Calculated properties

Within r2SCAN, an ordered alloy with As on 1 of 16 W sites in W [Im-3m] (neutral W15As cell of symmetry Pm-3m, in tension along [100], other stresses relaxed) is found to have a deformation energy ΔE at 14.2% strain in tension of 223.2 meV atom⁻¹, a deformation energy ΔE at 15% strain in tension of 241.7 meV atom⁻¹, a deformation energy ΔE at 16.2% strain in tension of 269.7 meV atom⁻¹ and a deformation energy ΔE at 17.5% strain in tension of 296.3 meV atom⁻¹.
Within r2SCAN, ordered P-for-Ge substitution (1 per 16 Ge sites) in Ge [Fd-3m] (cell formula Ge15P, SG F-43m, charge 0, shear plane (111), shear direction [11-2], other σ_ij = 0) is found to have a strain energy at 42% shear strain of 239.8 meV atom⁻¹ and a strain energy at 45.5% shear strain of 266.8 meV atom⁻¹.
An ordered alloy with Mo on 1 of 16 Cu sites in Cu [Fm-3m] (neutral Cu15Mo cell of symmetry Im-3m, in tension along [110], other stresses relaxed) was studied in r2SCAN (remark: run without spin, though a magnetic state lies lower at the highest stress), where its deformation energy ΔE at 1% strain in tension equals 0.5 meV atom⁻¹, its deformation energy ΔE at 2.5% strain in tension equals 2.8 meV atom⁻¹, its deformation energy ΔE at 5% strain in tension equals 9.5 meV atom⁻¹, its deformation energy ΔE at 6.2% strain in tension equals 13.5 meV atom⁻¹, its deformation energy ΔE at 6.9% strain in tension equals 15.6 meV atom⁻¹ and its deformation energy ΔE at 7.5% strain in tension equals 17.5 meV atom⁻¹.
Within r2SCAN, tetragonal TiAl3 [I4/mmm] (D0₂₂, (001)[110] shear, other stress components relaxed) is found to have a strain energy at 1.4% shear strain of 1.0 meV atom⁻¹, a strain energy at 3.5% shear strain of 6.3 meV atom⁻¹, a strain energy at 7% shear strain of 24.9 meV atom⁻¹, a strain energy at 10.5% shear strain of 55.1 meV atom⁻¹, a strain energy at 14% shear strain of 95.1 meV atom⁻¹ and a strain energy at 17.5% shear strain of 143.0 meV atom⁻¹.
Within r2SCAN, cubic CdS [F-43m] (shear plane (111), shear direction [1-10], remaining stresses zero) is found to have a strain energy at 1.4% shear strain of 0.2 meV atom⁻¹, a strain energy at 3.5% shear strain of 1.1 meV atom⁻¹, a strain energy at 7% shear strain of 4.5 meV atom⁻¹, a strain energy at 10.5% shear strain of 10.0 meV atom⁻¹, a strain energy at 14% shear strain of 17.4 meV atom⁻¹ and a strain energy at 17.5% shear strain of 26.5 meV atom⁻¹.
SnS2 [P-3m1] (1T polytype, in shear on (0001) along [2-1-10], other stresses relaxed) was studied in r²SCAN+rVV10 (remark: the indices depend on the axes' setting, which may be turned 180° about c from the usual one), where its strain energy at 1.4% shear strain equals 0.1 meV atom⁻¹, its strain energy at 3.5% shear strain equals 0.8 meV atom⁻¹, its strain energy at 5.2% shear strain equals 1.7 meV atom⁻¹, its strain energy at 6.1% shear strain equals 2.2 meV atom⁻¹, its strain energy at 7% shear strain equals 2.7 meV atom⁻¹ and its strain energy at 7.8% shear strain equals 3.2 meV atom⁻¹.
Within r2SCAN, an ordered alloy with Os on 1 of 16 Ru sites in Ru [P63/mmc] (neutral Ru15Os cell of symmetry P-6m2, in tension along [0001], other stresses relaxed) is found to have a deformation energy ΔE at 10.4% strain in tension of 222.6 meV atom⁻¹, a deformation energy ΔE at 10.9% strain in tension of 240.0 meV atom⁻¹, a deformation energy ΔE at 12.5% strain in tension of 296.0 meV atom⁻¹ and a deformation energy ΔE at 15% strain in tension of 381.3 meV atom⁻¹.
cubic GaSb [F-43m] (biaxial tension, ε_xx = ε_yy, σ_zz = 0, z ⊥ (111)) was studied in r2SCAN, where its elastic strain energy per atom under a biaxial strain of 0.8% equals 1.4 meV atom⁻¹, its elastic strain energy per atom under a biaxial strain of 2% equals 8.5 meV atom⁻¹, its elastic strain energy per atom under a biaxial strain of 4% equals 32.2 meV atom⁻¹, its elastic strain energy per atom under a biaxial strain of 6% equals 68.8 meV atom⁻¹, its elastic strain energy per atom under a biaxial strain of 8% equals 115.6 meV atom⁻¹ and its elastic strain energy per atom under a biaxial strain of 10% equals 170.7 meV atom⁻¹.